Q: What does LC-ωPBE-D3(BJ)/SMD//B3LYP-D4 give for the aqueous cleavage of the Si-N bond of Si(NH2)2-NH in the ring Si(NH2)2NH(SiH2NH) (a cluster model of silicon nitride) by F⁻ (associative attack at 1 molar etchant, with 3 more water molecules included explicitly) (remark: this method missed its lab check; the change with temperature is unreliable; ωB97M-V's Si-N barriers are far below those from measured etch rates)?
A: The log10 of the Eyring rate per bond in s⁻¹ (80 °C, 1 mol/L of etchant) is 2.3.

Q: What does ωB97M-V/C-PCM//B3LYP-D4 give for the aqueous cleavage of the Al-O bond of Al(OH)2(H2O)-OSi(OH)3 (a cluster model of a silicate of Al) by oxalic acid (3 additional explicit waters, etchant concentration 1 mol/L, via initial coordination of the entering group to the metal) (remark: this method missed its lab check; the change with temperature is unreliable; the metal has fewer neighbors than in many solids, so may react far more easily than its film; the metal may hold too few waters; ωB97M-V's barriers on metals are below measured ones; forms with a further bridge, which can be much lower, were left out)?
A: The log10 of the Eyring rate per bond in s⁻¹ (80 °C, 1 mol/L of etchant) is 3.1.

Task: estimate the LC-ωPBE-D3(BJ)/SMD//B3LYP-D4 result for the aqueous cleavage of the Si-N bond of SiF2-NH in the ring SiF2NH(SiH2NH)2 (a cluster model of silicon nitride) by HF with H3O⁺ (explicit solvation by 3 extra waters, 1 molar etchant in preassociated form, associative channel) (remark: this method missed its lab check; the change with temperature is unreliable; rough, as its top isn't a saddle; ωB97M-V's Si-N barriers are far below those from measured etch rates).
Answer: log10 of the Eyring rate per bond in s⁻¹ (80 °C, 1 mol/L of preassociated etchant) 7.2

Task: estimate the PBE0-D3(BJ)/SMD//B3LYP-D4 result for HCl-mediated Si–O bond scission in the SiO2 model cluster SiF3-OSi(OH)3 in water (explicit solvation by 3 extra waters, 1 molar etchant in preassociated form, associative channel) (remark: this method missed its lab check; the change with temperature is unreliable).
Answer: log10 of the Eyring rate per bond in s⁻¹ (80 °C, 1 mol/L of preassociated etchant) -0.3

Q: What does PBE0-D3(BJ)/SMD//B3LYP-D4 give for the aqueous Ge(OH)2F-OGe(OH)3 + OH⁻ reaction (Ge–O cleavage, GeO2 cluster model) (associative attack at 1 molar etchant, with 3 more water molecules included explicitly) (remark: this method missed its lab check; the change with temperature is unreliable)?
A: The log10 of the Eyring rate per bond in s⁻¹ (80 °C, 1 mol/L of etchant) is 5.3.

Q: What does ωB97M-V/C-PCM//B3LYP-D4 give for the aqueous cleavage of the Si-O bond of Si(OCH3)2(CH=CH2)-OCH3 by OH⁻ (associative attack at 1 molar etchant, with 3 more water molecules included explicitly) (remark: this method missed its lab check; the change with temperature is unreliable)?
A: The log10 of the Eyring rate per bond in s⁻¹ (80 °C, 1 mol/L of etchant) is 0.2.

Q: What does PBE0-D3(BJ)/SMD//B3LYP-D4 give for the aqueous cleavage of the Si-Si bond of SiH-Si at a corner of a ten-atom cage cut from silicon and capped with H, as on a (111) face (a cluster model of silicon) by water (+3 explicit H2O, pure H2O, associative) (remark: this method missed its lab check; the change with temperature is unreliable)?
A: The log10 of the Eyring rate per bond in s⁻¹ (80 °C, in pure water) is -7.9 and the log10 of the Eyring rate per bond in s⁻¹ (160 °C, in pure water) is -5.6.

Q: What does r2SCAN-D4/SMD//B3LYP-D4 give for the aqueous cleavage of the Sc-N bond of Sc(OH)2(H2O)-NHSc(OH)2(H2O) (a cluster model of ScN) by H2O2 (keeping its O-O bond) (3 additional explicit waters, etchant concentration 1 mol/L, via initial coordination of the entering group to the metal) (remark: this method missed its lab check; the change with temperature is unreliable; the metal has fewer neighbors than in many solids, so may react far more easily than its film; the metal may hold too few waters; ωB97M-V's barriers on metals are below measured ones; forms with a further bridge, which can be much lower, were left out)?
A: The log10 of the Eyring rate per bond in s⁻¹ (80 °C, 1 mol/L of etchant) is 4.7.